DFT results

Calculations on the neutral C_i defect in NiCo8 (I4/mmm) (in the nickel-rich limit, using a cell of 27 atoms) with r²SCAN yield an E_form of 1.5 eV.
Calculations on the neutral Ca_Ag defect (site 1 of 3) in Al6Ag6Ca (C2/m) (26-atom cell, chemical potentials of the pure elements) with optPBE-vdW (remark: doubtful: it includes the strain energy of another functional's geometry) yield an E_form of -0.9 eV.